aqueous conversion of [La(C2H3O2)2(H2O)5]⁺ (distorted capped square antiprismatic, singlet, ligand bound by 4 carboxyl O) to [La(C2H3O2)2(H2O)6]⁺ (capped square antiprismatic, singlet, ligand bound by 3 carboxyl O), balanced by liquid water; ligand, in any protonation state: acetate
functional: PBE0-D3(BJ)/SMD//B3LYP-D4 with no outer waters
remark: not checked against measurements
standard-state Gibbs free energy change (25 °C): 5.4 kJ mol⁻¹